Calculated properties

AlN, platinum substitutional on aluminum, charge +1, spin 1, about C3v symmetry, nucleus: N with 4 Al at 1.87 to 1.90 Å, 4.79 Å from the atom with the most spin, mean of 6 alike / PBEsol on HSE06 geometries / isotropic ¹⁴N hfcc: 1.16 MHz / dipolar hyperfine coupling T of ¹⁴N (A∥ = A$_{iso}$ + 2T): 0.60 MHz / ¹⁴N quadrupole coupling constant e²qQ/h: -0.09 MHz / atomic spin population (Voronoi partitioning): 0.021 electrons